{"compound": "GeSi7", "space_group": "Cmm2, orthorhombic", "method": "r2SCAN meta-GGA", "polycrystalline transverse sound velocity [km/s]": 4.422, "elastic Debye temperature θD [K]": 525.6}
{"compound": "Ca2ZnNSb", "space_group": "P4/mmm, tetragonal", "method": "SCAN", "average volume per atom [A^3/atom]": 20.1}
{"compound": "BaAgO2", "space_group": "P4/mmm, tetragonal", "method": "r2SCAN meta-GGA", "ΔHf [eV per atom]": -1.62}
{"compound": "LaNiIn3", "space_group": "I-4m2, tetragonal", "method": "HSE06 hybrid DFT", "lowest ω_opt(Γ) (< 0 if imaginary) [1/cm]": -30.09}
{"compound": "KRbSrZn2Se4", "space_group": "Cm, monoclinic", "method": "DFT (PBEsol)", "orientationally averaged effective hole mass (harmonic average) [m_0]": 0.728, "Hill-averaged shear modulus GH [GPa]": 13.75, "polycrystalline Young's modulus (Hill) [GPa]": 34.48, "Poisson's ratio (Hill)": 0.254, "longitudinal sound speed in the polycrystalline material [km/s]": 3.108}
{"compound": "Ir2Co4AlGa5", "space_group": "I4/mmm, tetragonal", "method": "DFT (PBEsol)", "remark": "without LO-TO splitting", "highest Γ-point phonon frequency [1/cm]": 348}
{"compound": "TiSe2", "space_group": "R3m, rhombohedral", "method": "r2SCAN+D3(BJ)", "remark": "without LO-TO splitting", "highest Γ-point phonon frequency [1/cm]": 309}
{"compound": "BiSbTe2S", "space_group": "P2/m, monoclinic", "method": "HSE06+D3(BJ)", "remark": "doubtful: the gap is so narrow that the bands may be inverted", "orientationally averaged effective hole mass (harmonic average) [m_0]": 0.064}
{"compound": "TiPt6Pd", "space_group": "P4/mmm, tetragonal", "system": "(001) plane strained biaxially by -2%", "method": "LAK", "electronic density of states near the Fermi level (within about 0.2 eV) [states/eV per atom]": 0.821}
{"compound": "IrCuMg4", "space_group": "P4/mmm, tetragonal", "method": "PET-OMAD-S (machine-learned potential)", "average volume per atom [A^3/atom]": 20.0}
{"compound": "Ga5P3As2", "space_group": "Cm, monoclinic", "system": "under an applied pressure of 2 GPa", "method": "DFT (PBEsol)", "lowest ω_opt(Γ) (< 0 if imaginary) [1/cm]": 68.59, "relative permittivity εr (electronic contribution, averaged over directions)": 11.46, "n_avg (long-wavelength limit, mean over directions)": 3.386}
{"compound": "InGaMgO4", "space_group": "R3m, rhombohedral", "method": "mBJ", "calculated bandgap energy [eV]": 4.16}
{"compound": "Au7Rh", "space_group": "Fm-3m, cubic", "method": "HSE06 hybrid DFT", "remark": "doubtful: it includes the strain energy of another functional's geometry", "ΔHf [eV per atom]": 0.08}
{"compound": "Sc2Nb2O7", "space_group": "C2/m", "method": "LAK", "electronic density of states near the Fermi level (within about 0.4 eV) [states/eV per atom]": 0.229}
{"compound": "Mg2Sb2O7", "space_group": "C2/m", "method": "r2SCAN meta-GGA", "orientationally averaged effective hole mass (harmonic average) [m_0]": 4.287}
{"compound": "Ba4InGa5Si2", "space_group": "Imm2, orthorhombic", "method": "PET-OMat-S (machine-learned potential)", "ΔHf [eV per atom]": -0.42}
{"compound": "FeLa2TiO6", "space_group": "P21/c", "method": "HSE06 hybrid DFT", "magnetic moment [Bohr magnetons per atom]": 0.40}
{"compound": "MgScNO", "space_group": "P4/mmm", "system": "+2.4% uniaxial strain along [001]", "method": "DFT-LDA", "calculated bandgap energy [eV]": 0.68}
{"compound": "MgTiRhAl", "space_group": "F-43m, cubic", "method": "HSE06 hybrid DFT", "calculated bandgap energy [eV]": 1.12}
{"compound": "CuHg2GaTeS3", "space_group": "Cm", "method": "r2SCAN meta-GGA", "average volume per atom [A^3/atom]": 24.2}
{"compound": "Mn2AlIn", "space_group": "P4/mmm", "method": "DFT-LDA", "calculated bandgap energy [eV]": 0.00}
{"compound": "chalcopyrite ZnSnP2", "space_group": "I-42d, tetragonal", "system": "ε_[001] = -0.8%, uniaxial", "method": "DFT (PBEsol)", "lowest ω_opt(Γ) (< 0 if imaginary) [1/cm]": 79.26}
{"compound": "MgZnSe2", "space_group": "P-4m2", "system": "+1.5% shear strain between [100] and [001]", "method": "PET-MAD-S 1.6 (machine-learned potential)", "average lattice thermal conductivity at 300 K [W/m·K]": 16.66, "lattice contribution to the thermal conductivity normal to the c axis at 300 K [W/m·K]": 17.68, "lattice thermal conductivity κL along c at 300 K [W/m·K]": 14.63, "average lattice thermal conductivity of the isotopically pure crystal at 300 K [W/m·K]": 17.89}
{"compound": "InAlGa2S6", "space_group": "Cm, monoclinic", "method": "MACE-MPA-0+D3(BJ) (machine-learned potential)", "average volume per atom [A^3/atom]": 20.1}